boron carbide [Cm], Cr_i defect, using elemental reference phases for the atomic chemical potentials / r2SCAN with HSE06 band edges (remark: a lower state may be missing; not checked against measurements) / formation energy with Fermi level in mid gap: 4.83 eV / most stable charge with Fermi level in mid gap: 0.00 e
Σ19 (116)[1-10] symmetric tilt grain boundary in fcc Cu / PBEsol + Landauer transport (remark: the same calculation in r2SCAN missed its lab check; may include another fault beside the boundary; a lower structure may exist; may depend on the cell's size) / specific resistance: 0.135 fΩ m² / mean electron reflection probability: 13.3 % / Landauer conductance per area: 0.9802 ×10¹⁵ S/m²
Zr-doped InGaZnO4 (R3m, 6.25% of Ga sites, 7.7×10²⁰ cm⁻³), Ga and Zn on separate crystal planes, periodically arranged neutral dopants, cell fixed to the undoped r2SCAN one, spin-orbit interaction omitted / LAK on r2SCAN geometries (remark: not checked against measurements) / Fermi level above the conduction band edge (undoped host with as many electrons in rigid bands): 0.971 eV / density of states at the Fermi level (undoped host with as many electrons in rigid bands): 1.5e+21 per eV per cm³
the third transition state in the aqueous cleavage of the B-O bond of B(OH)2-OSi(OH)3 (a cluster model of borosilicate glass) by H3PO4 with H3O⁺, 3 further explicit waters, etchant at 1 mol/L, its parts already together, associative path; at this point: B-O breaks / B3LYP-D4/C-PCM / B-O distance (bond to the leaving group): 1.864 Å / magnitude of the imaginary frequency: 146 cm-1
bimolecular gas-phase exchange SiH3N(CH3)2 + SiH2Cl2 → SiH3Cl + SiH2ClN(CH3)2 / ωB97X-D3(BJ) / reaction entropy at 298 K and 1 bar: -10.1 J/(mol K) / zero-point contribution to the reaction enthalpy: 1.0 kJ/mol
Re impurity at the bcc-Mo Σ13(510)[001] STGB, one Mo atom replaced by solute per 0.76 nm² of GB, 3.0 Å from the boundary plane / r2SCAN meta-GGA (remark: this method missed its lab check) / segregation energy from a substitutional site in bulk Mo (negative if bound): -0.10 eV
AlN (wurtzite), Mg content 4.17% and Zr content 4.17% of cation sites, fully relaxed Al44Mg2Zr2N48 supercell, one special quasi-random structure / DFT-LDA (remark: not checked against measurements) / lattice constant a: 3.122 Å / lattice constant c: 4.959 Å
Σ59 (7-13)[11-2] symmetric tilt grain boundary in rock-salt TiC / r2SCAN meta-GGA (remark: not checked against measurements) / work of separation to the crystal's plain, relaxed faces: 4.07 J/m² / work of cleaving the perfect crystal on the boundary's planes: 6.50 J/m²
aqueous cleavage of the Si-Si bond of SiF-Si at a corner of a ten-atom cage cut from silicon and capped with H, as on a (111) face (a cluster model of silicon) by water, 3 additional explicit water molecules, pure water, associative mechanism / PBE0-D3(BJ)/SMD//B3LYP-D4 (remark: this method missed its lab check; a lower path may exist) / Gibbs energy barrier at 25 °C (largest rise from the reactants or any minimum reached first): 105.7 kJ/mol / log10 of the Eyring rate per bond in s⁻¹ (25 °C, in pure water): -5.7
hydrogen interstitial (H_i) in a-InGaZnO4 quenched at a rate of 3 K/ps / HSE06 hybrid DFT (remark: a learned potential made the glass; probably too shallow; leaves out levels buried in the valence band) / standard deviation over sites of the filled Kohn-Sham level of H (charge -1): 0.18 eV
fluorine substituting for oxygen in amorphous gallium zinc oxide with Ga:Zn = 2:1, site: O, original coordination: 3 Ga (1.89, 1.93, 1.96 Å), Fermi level: CBM, reference states: ½F2 and ½O2 / HISS (remark: a learned potential made the glass; not checked against measurements; one site in one model; includes a lasting rearrangement of the glass) / formation energy (charge -1): -0.93 eV
second intermediate in Si–Ge bond cleavage of SiH2F-GeH3 (SiGe cluster model) by HF in water, 3 further explicit waters, etchant at 1 mol/L, associative path; at this point: with the bond broken and a new group on the center / ωB97M-V/SMD//B3LYP-D4 / Si-Ge Wiberg bond order (bond to the leaving group): 0.06 / intrinsic atomic orbital charge on the central Si: 1.50 e / intrinsic atomic orbital charge on the leaving Ge: -0.34 e
S adsorbed on clean RuAl(110), coverage 12.0 nm⁻², reaction 1/2 S2(g) → S(surface), lateral cell area of 1.00 nm² / r2SCAN+rVV10 (remark: this method missed its lab check; a rebuilt layer, which a real surface needn't reach; r2SCAN+rVV10's magnetism here may be an artefact) / mean reaction energy (from zero up to this coverage): -2.32 eV / mean reaction energy (from 8.0 per nm² up to this coverage): -1.26 eV
isolated neutral C–Bi atom pair, zero of energy at infinitely separated atoms, lowest electronic state obtained / scalar-relativistic PBE0 (remark: not checked against measurements) / interaction energy (0.5 Å apart): 830.0 eV / interaction energy (0.6 Å apart): 471.1 eV / interaction energy (0.7 Å apart): 277.5 eV
H* + W(CH3)2* → CH4* + W(CH3)* on Si-terminated tetragonal WSi2(112) / RPBE//rev-vdW-DF2 (remark: this method puts whole depositions too far uphill) / reaction energy (each species adsorbed separately): -0.08 eV
hydroxyl-covered (0001) face of alpha-Al2O3 bearing 15.3 bridged OH groups per square nanometre, C atom (in C6H17HfN2O; bonded to 3 H and N; one of 2 alike) of the adsorbed product of the step O-Hf(NEtMe)3* + H2O → O-Hf(NEtMe)2(OH)* + HNEtMe (earlier: Hf(NEtMe)4 binds at O-H and loses NEtMe as HNEtMe), adsorption density 0.73 nm⁻² / r2SCAN ΔSCF on r2SCAN+rVV10 geometries (remark: its lab check passed, but had no case like this; the product may have lower forms) / core-level C 1s binding energy (from the vacuum level of the adsorbate-free surface, calibrated to one measured line): 289.48 eV
Mo(NH)F5* → MoNF5* + H* on the Mo/N-terminated β-Mo2N(001) surface / optB88-vdW//rev-vdW-DF2 (remark: this method puts whole depositions too far uphill) / reaction energy (each species adsorbed separately): -0.52 eV
Si(111) covered by 1 ML H (one per top Si atom), etch step (*Si)SiH(OH)2 + H2O(g) → *SiH + SiH(OH)3(g) (H2O breaking the last Si-Si back bond), lateral cell area of 1.15 nm² / transition-state theory on ωB97M-V//r2SCAN+rVV10 (remark: r2SCAN+rVV10 missed its lab check on barriers) / log10 of the rate of crossing the barrier in s⁻¹ (from the gas at 1 Torr, per free site, 25 °C): -14.6 / log10 of the rate of crossing the barrier in s⁻¹ (from the gas at 1 Torr, per free site, 250 °C): -7.5 / log10 of the rate of crossing the barrier in s⁻¹ (from the gas at 1 Torr, per free site, 600 °C): -3.6 / log10 of the rate constant of crossing the barrier in s⁻¹ (from the adsorbed state, 25 °C): -9.8 / log10 of the rate constant of crossing the barrier in s⁻¹ (from the adsorbed state, 250 °C): -0.4 / log10 of the rate constant of crossing the barrier in s⁻¹ (from the adsorbed state, 600 °C): 4.6
β-Si3N4 [P63/m], N on Si's site, charge +2, spin 1/2, about Cs symmetry / HSE06 hybrid DFT / net spin on all the N atoms: 0.98 electrons / net spin on all the Si atoms: 0.02 electrons
N dangling bond (backed by three Ga) with added H near the interface of SiO2 on the polar faces of Al0.25Ga0.75N, distance from interface 2 1.1 Å, within Al0.25Ga0.75N, (000-1) N-face in contact with SiO2 / HISS (remark: one site in one model; one charge is only metastable; a lower structure may be missing; the same calculation in HSE06 missed its lab check) / transition level above valence band of Al0.25Ga0.75N (+2/+1): -0.09 eV
amorphous phase of In-Ga-Zn-O with 3:1:2 cation stoichiometry, O atom (bonded to 1 In, 1 Ga and 1 Zn at 1.80 to 2.14 Å), quenched structure 3, no defects / HSE06 on r2SCAN geometries (remark: such values missed their lab check; a learned potential made the glass) / quadrupole coupling C_Q of ¹⁷O: 5.11 MHz
gas-phase protolysis MoO2Cl2 + CH3CH(CH3)OH → MoO2(CH3CH(CH3)O)Cl + HCl / PW6B95-D3(BJ)//ωB97X-D3(BJ) (remark: the same calculation in ωB97M-V missed its lab check on transition metals' reaction enthalpies) / reaction enthalpy at 298 K: -3.6 kJ/mol
GaN:Sc (50 cat%), layered hexagonal structure with the layers fixed flat, in-plane lattice fixed to that of wurtzite (0001) at +1% biaxial strain, one Ga24Sc24N48 special quasirandom structure / r2SCAN meta-GGA (remark: not checked against measurements) / energy relative to the wurtzite film: 142.0 meV per formula unit
Mo_Nb in NbSi2(10-12) (Si-terminated, site depth 0.7 Å) / rev-vdW-DF2 (remark: this method missed its lab check on pure metals) / substitution energy (Mo taken from solid Mo, Nb returned to solid Nb): 0.15 eV / segregation energy (from the like site 4.1 Å deep, negative if this site is favored): -0.19 eV